Within PBEsol ΔSCF on r²SCAN+rVV10 geometries, a surface Ga atom (bonded to 3 O, and to I of the adsorbate; 0.1 Å below the adsorbate-free surface's top heavy atom; one of 2 alike) beside reacted SiH2I2 (split into SiH2 (on O) and 2 × I (on Ga)) on bare (010)-oriented β-Ga2O3 surface (coverage 0.73 per nm²) (remark: its lab check passed, but had no case like this; the surface is metastable, as it has a lower form; other products may be lower) is found to have a binding energy offset of the gallium 2p3/2 photoemission peak from the substrate's own peak of 0.44 eV.